First-principles data

CH$_{3}$CH$_{2}$I(a) → CH$_{2}$CH$_{2}$I(a) + H(a) on the Ir(111) facet
functional: RPBE//rev-vdW-DF2
remark: further bonds break past the saddle
E$_{TS}$ − E$_{IS}$, with the adsorbed reactant as initial state: 0.29 eV
transition-state energy relative to the gas-phase reactant: 0.14 eV

reaction Ru(C6H6)(chd)* → Ru(chd)* + C6H6* on Ru(0001), chd: 1,3-cyclohexadiene
functional: rev-vdW-DF2
remark: this method missed its lab check; the path may rise further; only an estimate, as no saddle converged
E$_{TS}$ − E$_{IS}$, with the adsorbed reactant as initial state: 1.13 eV
transition-state energy relative to the gas-phase reactant: -0.63 eV

C$_{2}$H$_{2}$(a) → CHC(a) + H(a) on the Mo(111) facet
functional: optB88-vdW//rev-vdW-DF2
remark: the same calculation in rev-vdW-DF2 missed its lab check
E$_{TS}$ − E$_{IS}$, with the adsorbed reactant as initial state: 0.54 eV
transition-state energy relative to the gas-phase reactant: -2.69 eV

splitting of chemisorbed TiI3 into adsorbed TiI2 and an iodine adatom on Al-terminated Al3Ti(110)
functional: rev-vdW-DF2
remark: this method missed its lab check
E$_{TS}$ − E$_{IS}$, with the adsorbed reactant as initial state: 0.33 eV

CH$_{2}$C(O)CHC(CH)O(ads) → CH$_{2}$C(O)CHCO(ads) + CH(ads) on Rh(111)
functional: r2SCAN+rVV10//rev-vdW-DF2
remark: the same calculation in rev-vdW-DF2 missed its lab check; the slab's lower magnetic state isn't used
E$_{TS}$ − E$_{IS}$, with the adsorbed reactant as initial state: 0.52 eV

the reaction MoH2(Cp)* → MoH2* + (Cp)* on Si-terminated tetragonal MoSi2(112)
functional: RPBE//rev-vdW-DF2
remark: a much lower path may exist; the saddle is mainly another motion than the bond's breaking
E$_{TS}$ − E$_{IS}$, with the adsorbed reactant as initial state: 1.69 eV

reaction acac* → CH3C(CH)O* + CH3CO* on Al/Rh-terminated RhAl(110), acac: acetylacetonate
functional: rev-vdW-DF2
remark: this method missed its lab check
E$_{TS}$ − E$_{IS}$, with the adsorbed reactant as initial state: 0.65 eV